Calculated properties

## Na2CdO2 (space group Pna2_1, #33)
DFT (r2SCAN) results
E_form: -1.33 eV/atom